Simulation summary

SOGGA predicts that Ba2SbBr [P4/mmm] has a bulk modulus of 29 GPa.
PET-OMAD-S (machine-learned potential) gives SrYCuS3 [Cmcm] (remark: without LO-TO splitting) a top optical phonon of 304 cm⁻¹.
r2SCAN meta-GGA predicts that BaSr3Sn2Te6 [Cm] has a volume of 37.3 Å³ per atom.
r2SCAN meta-GGA predicts that Ti2TaC3 [Immm] has an energy of formation of -1.01 eV per atom.
TM gives CdBeZn2S4 [P3m1] (remark: doubtful: the cell isn't fully relaxed) a mean electron mass of 0.22 electron masses.
DFT (PBEsol) gives InScGaY2N5 [Cm] a lowest optical phonon at the zone centre (negative if imaginary) of 75.44 cm⁻¹, a mean electronic relative permittivity of 6.879 and a long-wavelength refractive index (mean over directions) of 2.623.
MEAM (force field) predicts that CoCu5 [P4/mmm] (+2.25% uniaxial strain along [001], other dimensions held) has an energy relative to the unstrained cell of 3.447 meV/atom and a uniaxial stress, positive in tension of 4.111 GPa.
r2SCAN meta-GGA predicts that PbS2 [Pa-3] (remark: without LO-TO splitting) has a top optical phonon of 489 cm⁻¹.